{"formula": "amorphous HfO2 with 6.7 OH per nm²", "case": "HfCl4 adsorbed on a full inhibitor layer of 1,3-dimethylimidazol-2-ylidene (bound by IMe + H* → C5H9N2*; 0.8 per nm²), 1.19 nm² cell", "xc": "transition-state theory on optB88-vdW//r2SCAN+rVV10", "remark": "not checked against measurements; one patch of a glass that a learned potential made; with estimated vibrations", "Ea(molecular desorption, 250 °C) in the Arrhenius rate law [eV]": 3.05, "log10 of the rate constant for non-dissociative desorption in s⁻¹ at 150 °C": -18.1, "log10 of the rate constant for non-dissociative desorption in s⁻¹ at 250 °C": -11.2, "log10 of the rate constant for non-dissociative desorption in s⁻¹ at 350 °C": -6.5}
{"formula": "TiN(111) terminated by a full O overlayer where the next N plane would sit, with one H per three O", "case": "reaction O-H* + Ru(C6H6)(chd) → O-Ru(C6H6)(chd·H)* (Ru(C6H6)(chd) = (benzene)(1,3-cyclohexadiene)ruthenium), A = 0.93 nm² per cell", "xc": "rev-vdW-DF2//r2SCAN+rVV10", "remark": "not checked against measurements", "reaction energy from the separated reactants to the adsorbed products, with the surface annealed [eV]": -0.30}
{"formula": "pristine W(110)", "case": "reaction [C4H10O3Si]H* + HfCp(NMe2)3 → [C4H10O3Si]Hf(C5H5)(NMe2)2* + HNMe2 (HfCp(NMe2)3 = (cyclopentadienyl)tris(dimethylamido)hafnium) at a full inhibitor layer of butyltrihydroxysilane (bound by Si(nBu)(OH)3 → SiC4H11O3* + ½ H2; 5.4 per nm²), less one molecule per cell,, 1.48 nm² surface unit cell, gas-phase pressure of 10 Pa", "xc": "transition-state theory on rev-vdW-DF2//r2SCAN+rVV10", "remark": "not checked against measurements; a product has no bond to the surface, and might desorb; an unconfirmed saddle; the reference layer relaxed to a lower form; with estimated vibrations", "log10 of the reverse rate constant in s⁻¹ at 250 °C": 7.9}
{"formula": "O-Ru(dmpd)*-decorated amorphous Ta2O5 (4.7 OH per nm²), made by O-H* + Ru(dmpd)2 → O-Ru(dmpd)* + Hdmpd", "case": "reaction Ru(dmpd)* + H2 → RuH* + Hdmpd, A = 1.27 nm² per cell", "xc": "ωB97M-V//r2SCAN+rVV10", "remark": "not checked against measurements; one patch of a glass that a learned potential made; the precursor's own reaction is doubtful; the reference surface relaxed to a lower form; the slab has a lower form", "final-state energy with products adsorbed, relative to reactants at infinite separation [eV]": -0.36, "reaction energy to the fully separated products, referenced to the separated reactants [eV]": 2.97, "ΔE, separated reactants → separated products, annealed surface [eV]": 2.22, "E_des of the gaseous product [eV]": 3.32}
{"formula": "pristine Co(0001)", "case": "reaction C6H17N2Si* → CH2* + C5H15N2Si* at a full inhibitor layer of bis(dimethylamino)dimethylsilane (bound by SiMe2(NMe2)2 → SiC6H17N2* + ½ H2; 0.7 per nm²), A = 1.47 nm² per cell", "xc": "transition-state theory on r2SCAN+rVV10", "remark": "this method missed its lab check on layers' densities and losses; faster ways of decomposing weren't searched; the product can fall back, so it assumes a further step that takes 1 s; the products may lie far above their lowest places; with estimated vibrations", "log10 of the net turnover frequency in s⁻¹ at 150 °C, neglecting competing reactions": -1.4, "log10 of the net turnover frequency in s⁻¹ at 250 °C, neglecting competing reactions": -1.2, "log10 of the net turnover frequency in s⁻¹ at 350 °C, neglecting competing reactions": -1.1, "log10 of the net turnover frequency in s⁻¹ at 450 °C, neglecting competing reactions": -1.1}
{"formula": "Si(100)-(2×1), with one OH and one H on each dimer, and every OH on the same side of the row", "case": "reaction O-H* + HfCl4 → O-HfCl3* + HCl at a full inhibitor layer of (dimethylamino)trimethylsilane (bound by SiMe3(NMe2) + H* → SiC3H9* + C2H7N; 3.4 per nm²), less one molecule per cell,, 1.18 nm² cell", "xc": "HSE06-D3(BJ)//r2SCAN+rVV10", "remark": "not checked against measurements", "reaction energy to the fully separated products, referenced to the separated reactants [eV]": -0.64}
{"formula": "bare Ru(0001)", "case": "reaction [C7H8N]* + Ru(tmm)(CO)3 → [C7H8N]Ru(tmm)(CO)2* + CO (Ru(tmm)(CO)3 = tricarbonyl(trimethylenemethane)ruthenium) at a full inhibitor layer of p-toluidine (bound by toluidine → C7H8N* + ½ H2; 1.9 per nm²), 1.57 nm² cell, gas at 10 Pa", "xc": "transition-state theory on r2SCAN+rVV10", "remark": "not checked against measurements; an unconfirmed saddle; with estimated vibrations", "log10 of the forward prefactor in s⁻¹ at 250 °C, with the adsorbed state as the initial state": 12.5, "base-10 logarithm of the unimolecular rate constant from the adsorbed state in s⁻¹ at 250 °C": -2.1}
{"formula": "amorphous MoO3, OH coverage 4.1 nm⁻² (native MoOx model)", "case": "reaction O-H* + Hf(NMe2)4 → O-Hf(NMe2)3* + HNMe2 (Hf(NMe2)4 = tetrakis(dimethylamido)hafnium) at a full inhibitor layer of bis(dimethylamino)dimethylsilane (bound by SiMe2(NMe2)2 + H* → SiC4H12N* + C2H7N; 2.0 per nm²), A = 1.46 nm² per cell", "xc": "HSE06-D3(BJ)//r2SCAN+rVV10", "remark": "not checked against measurements; one patch of a glass that a learned potential made", "final-state energy with products adsorbed, relative to reactants at infinite separation [eV]": -1.68, "reaction energy to the fully separated products, referenced to the separated reactants [eV]": -0.82}
{"formula": "methylated amorphous SiO2 with 2.8 Si-CH3/nm² and 1.4 OH/nm² (model of SiOCH)", "case": "reaction OH* + Si(OH)(OtBu)3 → C12H27O4Si* + H2O (Si(OH)(OtBu)3 = tris(tert-butoxy)(hydroxy)silane) at a full inhibitor layer of (dimethylamino)trimethylsilane (bound by SiMe3(NMe2) + H* → SiC3H9* + C2H7N; 0.7 per nm²), 1.45 nm² surface unit cell, gas-phase pressure of 10 Pa", "xc": "transition-state theory on r2SCAN+rVV10", "remark": "not checked against measurements; one patch of a glass that a learned potential made; the slab may have a lower form; with estimated vibrations", "Arrhenius activation energy of the surface reaction starting from the adsorbed state at 250 °C [eV]": 1.74, "log10 of the forward prefactor in s⁻¹ at 250 °C, with the adsorbed state as the initial state": 12.1, "base-10 logarithm of the unimolecular rate constant from the adsorbed state in s⁻¹ at 250 °C": -4.6, "log10 of the reverse rate constant in s⁻¹ at 250 °C": 9.5, "log10 of the reaction probability per surface collision at 250 °C": -16.4}
{"formula": "pristine Mo(110)", "case": "reaction [C6H5N]H* + InCp → [C6H5N]In* + CpH (InCp = (cyclopentadienyl)indium) at a full inhibitor layer of aniline (bound by aniline → C6H6N* + ½ H2; 2.6 per nm²), A = 1.54 nm² per cell", "xc": "optB88-vdW//r2SCAN+rVV10", "remark": "not checked against measurements; an unconfirmed saddle", "ΔE‡ relative to the separated reactants [eV]": 1.08, "Ea from the adsorbed state [eV]": 1.71}
{"formula": "pristine Cu(111)", "case": "reaction Ru(tmm)(CO)3 → Ru(tmm)(CO)2* + CO* (Ru(tmm)(CO)3 = tricarbonyl(trimethylenemethane)ruthenium) at a full inhibitor layer of pivalic acid (bound by tBuCOOH → C5H9O2* + ½ H2; 3.4 per nm²), less one molecule per cell,, 1.48 nm² surface unit cell, gas-phase pressure of 10 Pa", "xc": "transition-state theory on r2SCAN+rVV10", "remark": "not checked against measurements; an unconfirmed saddle; the inhibitors move aside, over an unknown barrier; with estimated vibrations", "log10 of the reverse rate constant in s⁻¹ at 250 °C": 7.4}
{"formula": "amorphous Si3N4 with 4.3 F and 4.3 NH per nm²", "case": "reaction RuCp2 → Ru(C5H5)* + C5H5* (opening one of the surface's Si-N bonds; RuCp2 = bis(cyclopentadienyl)ruthenium), 1.16 nm² cell, gas at 10 Pa", "xc": "transition-state theory on optB88-vdW//r2SCAN+rVV10", "remark": "r2SCAN+rVV10 missed its lab check on sticking probabilities; a higher saddle may lie on the way; crowded by its periodic images; its edge-sharing tetrahedra may be unusually reactive; one patch of a glass that a learned potential made; the saddle covers only part of the step; the slab has a lower form; with estimated vibrations", "base-10 logarithm of the unimolecular rate constant from the adsorbed state in s⁻¹ at 250 °C": -12.4}
{"formula": "Cu2O(100) with 5.6 bridging OH per nm² (a model of copper's native oxide), carrying the product of O-H* + Mo(NtBu)2(NMe2)2 → O-Mo(NtBu)2(NMe2)* + HNMe2", "case": "reaction Mo(NtBu)2(NMe2)* + H2 → MoH(NtBu)2* + HNMe2, 1.43 nm² surface unit cell, gas-phase pressure of 10 Pa", "xc": "transition-state theory on rev-vdW-DF2//r2SCAN+rVV10", "remark": "not checked against measurements", "−kB d ln k_des/d(1/T) of the gaseous product at 250 °C [eV]": 0.68, "log10 k_des (k_des in s⁻¹) for the gaseous product at 250 °C": 11.0}
{"formula": "clean C54-TiSi2(001)", "case": "H2O adsorbed on a full inhibitor layer of ethanol (bound by EtOH → C2H5O* + H*; 5.1 per nm²), A = 1.57 nm² per cell", "xc": "r2SCAN+rVV10", "remark": "this method missed its lab check on layers' densities and losses; the reference surface relaxed to a lower form; the slab has a lower form", "non-dissociative adsorption energy (negative if bound) [eV]": -0.47}
{"formula": "native cobalt oxide, modelled as wurtzite CoO(0001) with 5.7 bridging OH/nm²", "case": "reaction O-H* + Hf(NMe2)4 → O-Hf(NMe2)3* + HNMe2 (Hf(NMe2)4 = tetrakis(dimethylamido)hafnium) at a full inhibitor layer of (dimethylamino)trimethylsilane (bound by SiMe3(NMe2) + H* → SiC3H9* + C2H7N; 2.8 per nm²), less one molecule per cell,, 1.40 nm² surface unit cell, gas-phase pressure of 10 Pa", "xc": "transition-state theory on r2SCAN+rVV10", "remark": "not checked against measurements; with estimated vibrations", "log10 of the net turnover frequency in s⁻¹ at 150 °C, neglecting competing reactions": 0.4, "log10 of the net turnover frequency in s⁻¹ at 250 °C, neglecting competing reactions": -1.1, "log10 of the net turnover frequency in s⁻¹ at 350 °C, neglecting competing reactions": -2.1}
{"formula": "amorphous Si2N2O with 1.7 NH2, 3.4 OH and 3.4 NH per nm²", "case": "reaction O-[C3H9Si]* + Hf(NMe2)4 → O-Hf(NMe2)3* + [C3H9Si]NMe2 (Hf(NMe2)4 = tetrakis(dimethylamido)hafnium) at a full inhibitor layer of (dimethylamino)trimethylsilane (bound by SiMe3(NMe2) + H* → SiC3H9* + C2H7N; 2.5 per nm²), 1.18 nm² cell, gas at 10 Pa", "xc": "transition-state theory on ωB97M-V//r2SCAN+rVV10", "remark": "not checked against measurements; an unconfirmed saddle; its edge-sharing tetrahedra may be unusually reactive; one patch of a glass that a learned potential made; the slab has a lower form; with estimated vibrations", "log10 of the net turnover frequency in s⁻¹ at 150 °C, neglecting competing reactions": -32.0, "log10 of the net turnover frequency in s⁻¹ at 250 °C, neglecting competing reactions": -27.6, "log10 of the net turnover frequency in s⁻¹ at 350 °C, neglecting competing reactions": -24.6}